Na₂UF₈ [I4/mmm, #139], vacant sodium site
functional: r²SCAN with HSE06 band edges
unpaired-spin count for q = +1: 0.00
unpaired-spin count for q = 0: 1
unpaired-spin count for q = -1: 0.00